{"formula": "YAg5Cl8", "sg": "I-4, no. 82", "xc": "r2SCAN", "ab-plane effective electron mass [mₑ]": 0.35, "effective mass of electrons along the crystallographic c axis [mₑ]": 0.34}
{"formula": "Mn11Ta4O21", "sg": "P-3c1, no. 165", "xc": "r²SCAN+U", "ab-plane effective electron mass [mₑ]": 0.82}
{"formula": "C12H8CdN2O3S2", "sg": "P-1, no. 2", "xc": "r²SCAN+rVV10", "electron effective mass m_e* at 16° from c [mₑ]": 1.3, "electron m* at 10° relative to the a axis [mₑ]": 5.5, "effective mass of electrons (3° from the normal to the a–c plane) [mₑ]": 23}
{"formula": "YTaPt2Sn2", "sg": "Pmn21", "xc": "r2SCAN", "effective mass of electrons along the crystallographic c axis [mₑ]": 0.64, "electron effective mass m_e* along the a direction [mₑ]": 0.88, "electron effective mass along b [mₑ]": 1.4}
{"formula": "Ba6Co25S27", "sg": "P-1, no. 2", "xc": "r2SCAN", "electron effective mass m_e* at 14° to [11−1] [mₑ]": 5.2, "electron effective mass m_e* at 4° to [1−10] [mₑ]": 9.2, "electron effective mass m_e* at 6° to [111] [mₑ]": 10}
{"formula": "K3SmTb2Te6", "sg": "C2/m, no. 12", "xc": "r²SCAN+rVV10", "electron effective mass along b [mₑ]": 0.41, "electron effective mass m_e* along the a direction [mₑ]": 0.41, "electron effective mass perpendicular to the ab plane [mₑ]": 0.72}
{"formula": "Ba3SnP3", "sg": "P2_1/c, no. 14", "xc": "r²SCAN+rVV10", "electron effective mass at 9° from the normal to the bc plane [mₑ]": 0.54, "electron effective mass m_e* at 9° from c [mₑ]": 1.3, "electron effective mass along b [mₑ]": 1.4}
{"formula": "C12H12Cl2N2O4S", "sg": "P-1", "xc": "r²SCAN+rVV10", "electron effective mass at 21° from the normal to the bc plane [mₑ]": 4.2, "effective electron mass along a direction 20° from [010] [mₑ]": 9.8}
{"formula": "Na2YHgF8", "sg": "P-1, no. 2", "xc": "r2SCAN", "electron effective mass m_e* along the a direction [mₑ]": 22}
{"formula": "Ba2Sn3S8", "sg": "C2/m, no. 12", "xc": "r²SCAN+rVV10", "electron effective mass along b [mₑ]": 0.27, "electron effective mass m_e* at 9° to [10−1] [mₑ]": 0.39, "electron effective mass along a direction 29° from the reciprocal axis c* [mₑ]": 0.54}
{"formula": "CsKAs2P", "sg": "Fmmm, no. 69", "xc": "r²SCAN+rVV10", "effective mass of electrons along the crystallographic c axis [mₑ]": 0.42, "electron effective mass m_e* along the a direction [mₑ]": 0.68, "electron effective mass along b [mₑ]": 0.92}
{"formula": "YIn3S6", "sg": "P2_1/m, no. 11", "xc": "r2SCAN", "electron effective mass m_e* at 10° to [10−1] [mₑ]": 0.21, "electron effective mass along b [mₑ]": 0.22, "electron effective mass m_e* at 8° to [101] [mₑ]": 0.31}
{"formula": "C18H14N2O3", "sg": "P-1", "xc": "r²SCAN+rVV10", "effective electron mass along a direction 5° from [010] [mₑ]": 5.9, "electron effective mass at 17° from the normal to the bc plane [mₑ]": 20}
{"formula": "YAgTeSe", "sg": "Cmm2", "xc": "r²SCAN+rVV10", "effective mass of electrons along the crystallographic c axis [mₑ]": 0.25, "electron effective mass along b [mₑ]": 0.55, "electron effective mass m_e* along the a direction [mₑ]": 2.6}
{"formula": "Ca6Si3O11(OH)2", "sg": "P-1", "xc": "r2SCAN", "electron effective mass m_e* at 10° from c [mₑ]": 0.53, "effective electron mass along a direction 16° from [010] [mₑ]": 0.55, "electron effective mass at 18° from the normal to the bc plane [mₑ]": 0.57}
{"formula": "Pb6O(BO3)3F", "sg": "Pbcm, no. 57", "xc": "r2SCAN", "electron effective mass along b [mₑ]": 0.61, "effective mass of electrons along the crystallographic c axis [mₑ]": 0.62, "electron effective mass m_e* along the a direction [mₑ]": 0.64}
{"formula": "C22H30O6S2", "sg": "P-1", "xc": "r²SCAN+rVV10", "effective electron mass along a direction 7° from [010] [mₑ]": 7.8, "electron effective mass at 5° from the normal to the bc plane [mₑ]": 23, "electron effective mass along a direction 8° from the reciprocal axis c* [mₑ]": 45}
{"formula": "C18H17ClO2S", "sg": "P-1, no. 2", "xc": "r²SCAN+rVV10", "electron effective mass m_e* at 14° to [110] [mₑ]": 16, "electron effective mass m_e* at 11° to [1−10] [mₑ]": 24}
{"formula": "CsCeSnSe3", "sg": "P21/m", "xc": "r²SCAN+rVV10", "electron effective mass along b [mₑ]": 0.18, "electron effective mass m_e* along the a direction [mₑ]": 1.4, "electron effective mass perpendicular to the ab plane [mₑ]": 3.4}
{"formula": "C17H10ClF4N3", "sg": "P-1, no. 2", "xc": "r²SCAN+rVV10", "electron effective mass at 32° from the normal to the bc plane [mₑ]": 9.5, "electron effective mass m_e* at 15° to [1−11] [mₑ]": 20, "effective electron mass along a direction 12° from [010] [mₑ]": 37}
{"formula": "weberite-type Dy3TaO7", "sg": "C222_1, no. 20", "xc": "r2SCAN", "effective mass of electrons along the crystallographic c axis [mₑ]": 0.85, "electron effective mass along b [mₑ]": 2.3, "electron effective mass m_e* along the a direction [mₑ]": 3.7}
{"formula": "C28H26N4O6", "sg": "P-1, no. 2", "xc": "r²SCAN+rVV10", "electron m* at 2° relative to the a axis [mₑ]": 1.5, "electron effective mass along a direction 4° from the reciprocal axis c* [mₑ]": 18}
{"formula": "C14H9F5N2O2", "sg": "P21", "xc": "r²SCAN+rVV10", "electron effective mass along b [mₑ]": 3.4}
{"formula": "Li2TaNbRu2Si2", "sg": "P-4m2, no. 115", "xc": "r2SCAN", "ab-plane effective electron mass [mₑ]": 0.37, "effective mass of electrons along the crystallographic c axis [mₑ]": 0.31}